BAlIn₂N₃P [Amm2, No. 38] by r2SCAN → mixing enthalpy with respect to Amm2 BAl₃N₃P and Amm2 BIn₃N₃P 64.27 meV per atom